Simulation summary

According to r²SCAN, Y2Cu4AlSi3 in P-4m2 has an imaginary part of the interband dielectric function at 3 eV of 14 and an imaginary part of the interband dielectric function at 5 eV of 9.2.
According to r²SCAN, Y4Ni4Al in C2/m, #12 has an imaginary part of the interband dielectric function at 3 eV of 11 and an imaginary part of the interband dielectric function at 5 eV of 5.0.
At the r²SCAN level, Y6SnP2Se3 in C2/m, #12 shows an imaginary part of the interband dielectric function at 0.5 eV of 16, an imaginary part of the interband dielectric function at 0.75 eV of 7.0, an imaginary part of the interband dielectric function at 1 eV of 5.3, an imaginary part of the interband dielectric function at 1.25 eV of 4.7, an imaginary part of the interband dielectric function at 1.5 eV of 6.1 and an imaginary part of the interband dielectric function at 2 eV of 6.8.
At the r²SCAN level, YRu2Al2B in P4/mmm, #123 shows an imaginary part of the interband dielectric function at 0.5 eV of 34, an imaginary part of the interband dielectric function at 0.75 eV of 32, an imaginary part of the interband dielectric function at 1 eV of 27, an imaginary part of the interband dielectric function at 1.25 eV of 18, an imaginary part of the interband dielectric function at 1.5 eV of 13 and an imaginary part of the interband dielectric function at 2 eV of 11.
According to r²SCAN, Hf6GeBi2 in P-62m has an imaginary part of the interband dielectric function at 0.5 eV of 29, an imaginary part of the interband dielectric function at 0.75 eV of 35, an imaginary part of the interband dielectric function at 1 eV of 32, an imaginary part of the interband dielectric function at 1.25 eV of 33, an imaginary part of the interband dielectric function at 1.5 eV of 29 and an imaginary part of the interband dielectric function at 2 eV of 30.
At the r2SCAN+rVV10 level, MnVS4 in C2/m, #12 shows an imaginary part of the interband dielectric function at 3 eV of 8.5 and an imaginary part of the interband dielectric function at 5 eV of 7.9.
According to r²SCAN, Rh2TaSi in I4/mmm, #139 has an imaginary part of the interband dielectric function at 3 eV of 22 and an imaginary part of the interband dielectric function at 5 eV of 16.
At the r²SCAN level, BaRuIrB2 in I-4m2, #119 shows an imaginary part of the interband dielectric function at 0.5 eV of 2.5, an imaginary part of the interband dielectric function at 0.75 eV of 7.1, an imaginary part of the interband dielectric function at 1 eV of 6.0, an imaginary part of the interband dielectric function at 1.25 eV of 5.9, an imaginary part of the interband dielectric function at 1.5 eV of 6.2 and an imaginary part of the interband dielectric function at 2 eV of 8.6.
At the r²SCAN level, Y3ZnIn3Ge2 in P-62m shows an imaginary part of the interband dielectric function at 0.5 eV of 25, an imaginary part of the interband dielectric function at 0.75 eV of 32, an imaginary part of the interband dielectric function at 1 eV of 42, an imaginary part of the interband dielectric function at 1.25 eV of 49, an imaginary part of the interband dielectric function at 1.5 eV of 36 and an imaginary part of the interband dielectric function at 2 eV of 24.
At the r²SCAN level, IrAu2Zn3 in Cmmm, #65 shows an imaginary part of the interband dielectric function at 3 eV of 10 and an imaginary part of the interband dielectric function at 5 eV of 7.6.
According to r²SCAN, CaZn2Al2 in P4/nmm, #129 has an imaginary part of the interband dielectric function at 3 eV of 20 and an imaginary part of the interband dielectric function at 5 eV of 4.8.
At the r²SCAN level, TaNbNi in Ima2, #46 shows an imaginary part of the interband dielectric function at 3 eV of 20 and an imaginary part of the interband dielectric function at 5 eV of 10.